Calculated properties

r²SCAN+U+rVV10 predicts that Co4(C2O4)(PO4)2·2H2O (P21/c) has a spacing between the uppermost valence band and the next one of like spin of 0.00 eV.
r²SCAN predicts that BaAg2F6 (C2/c) has a spacing between the uppermost valence band and the next one of like spin of 0.00 eV.